With PBEsol, we obtain for a sheet of GaS (gallium(II) sulfide) an EA of 3.65 eV.